First-principles data

When a freestanding sheet of Nb3 S2 Se6 Sn1 is calculated with PET-OMat-S (machine-learned potential) (remark: doubtful: the cell and its end members may not have kept one structure), the energy of mixing from Nb3SnS8 and Nb3SnSe8 as such sheets is 6.075 meV/atom.